Computed values

Q: What does PET-OMat-S (machine-learned potential) give for a Cu-on-Ir substitution in Mn2IrCo2PtAl2 [P-4m2] (1/4 substitution)?
A: The substitution energy E_sub is 1.21 eV.

Q: What does optB88-vdW give for a W-on-Ti substitution in γ-CuTi-type TiAg (1/16 substitution)?
A: The density of states within about 0.4 eV of the Fermi energy is 0.701 states/eV per atom.